Computed values

When a C atom (in C2H6Si; bonded to 3 H and Si; one of 2 alike) of the adsorbed product of the step O-H* + O-SiMe2(NMe2)* → (O)2SiMe2* + HNMe2 (earlier: SiMe2(NMe2)2 binds at O-H and loses NMe2 as HNMe2) on a-SiO2 with OH coverage of 4.1 nm⁻² (areal coverage of 0.69 per square nanometer) is calculated with PBEsol ΔSCF on r2SCAN+rVV10 geometries (remark: not checked against measurements; one small patch, and a learned potential made the glass; the surface is metastable, as it has a lower form; the product may have lower forms), the C 1s core-electron binding energy shift (ΔCEBE) from C with 3 H and one Si as bonded neighbors in an isolated Me2Si(NMe2)2 molecule is 0.49 eV. We ran r2SCAN ΔSCF on r2SCAN+rVV10 geometries on a C atom (bonded to H, 2 C and Pt; one of 2 alike) of intact adsorbed Pt(MeCp)Me3 on bare Ru(0001) (coverage 0.99 per nm²) (remark: not checked against measurements; partly dissociated, with a bond stretched by over 18%; at best metastable, as a reacted form is lower) and found that its core-level C 1s binding-energy shift (relative to C bonded to H, 2 C and Pt in gaseous Pt(MeCp)Me3, 1.41, 1.43 and 2.33 Å from its heavy neighbours, after adding the adsorbate-free surface's work function) is -0.93 eV, its initial-state part of the C 1s shift (relative to C bonded to H, 2 C and Pt in gaseous Pt(MeCp)Me3, 1.41, 1.43 and 2.33 Å from its heavy neighbours, after adding the adsorbate-free surface's work function) is 1.48 eV and its final-state (screening) part of the C 1s shift (relative to C bonded to H, 2 C and Pt in gaseous Pt(MeCp)Me3, 1.41, 1.43 and 2.33 Å from its heavy neighbours, after adding the adsorbate-free surface's work function) is -2.41 eV.